Simulation summary

Q: What does r²SCAN+D3(BJ) give for C8H7NS2 (P21, #4) (remark: doubtful)?
A: The harmonic average of the effective mass of holes over crystal directions is 3.886 m₀.

Task: estimate the r²SCAN+D3(BJ) result for C2I4O2Pt2 (C2/c) (-0.8% biaxial strain in the (010) plane) (remark: doubtful).
Answer: harmonic average of the effective mass of holes over crystal directions 1.909 m₀

Q: What does r²SCAN+rVV10 give for Sn2SiSSe5 (P3m1)?
A: The harmonic average of the effective mass of holes over crystal directions is 0.560 m₀, the arithmetic mean of the Voigt and Reuss shear moduli is 20.48 GPa, the E_VRH is 51.31 GPa, the C11 is 120.5 GPa and the C12 is 39.49 GPa.

Q: What does HLE17 give for B1 burnt lime?
A: The harmonic average of the effective mass of holes over crystal directions is 1.035 m₀.

Q: What does DFT (r2SCAN) give for HgK4P2 (R-3m, #166) (+1% equibiaxial strain in (11-20), other strain components zero) (remark: doubtful)?
A: The harmonic average of the effective mass of holes over crystal directions is 2.428 m₀.

Q: What does rev-vdW-DF2 give for P2TeSeS (C2/m, #12)?
A: The harmonic average of the effective mass of holes over crystal directions is 0.354 m₀.

Task: estimate the DFT-LDA result for CdI2-type hafnium(IV) sulfide (ε_[0001] = +1%, uniaxial).
Answer: harmonic average of the effective mass of holes over crystal directions 0.338 m₀

Q: What does TPSS give for NbPbCaNaO6 (F-43m, #216) (remark: doubtful)?
A: The harmonic average of the effective mass of holes over crystal directions is 1.499 m₀.

Task: estimate the OFR2 result for MgSr4Se5 (I4/mmm, #139) (using the Sr4MgS5 cell parameters).
Answer: harmonic average of the effective mass of holes over crystal directions 0.471 m₀

Task: estimate the DFT-LDA result for SnSi5C6 (R3) (-3% uniaxial strain along [0001], other dimensions held).
Answer: harmonic average of the effective mass of holes over crystal directions 0.699 m₀

Task: estimate the DFT (PBEsol) result for In2Al4As5Sb (P3m1) (+0.5% biaxial strain in the (0001) plane).
Answer: harmonic average of the effective mass of holes over crystal directions 0.198 m₀, strain energy per atom 0.521 meV per atom and average in-plane stress (σ_xx + σ_yy)/2 (tensile > 0) 0.663 GPa

Task: estimate the r²SCAN+D3(BJ) result for C3H3N7S3 (P-1, #2) (at p = 1.5 GPa) (remark: doubtful: the cell isn't fully relaxed).
Answer: harmonic average of the effective mass of holes over crystal directions 4.096 m₀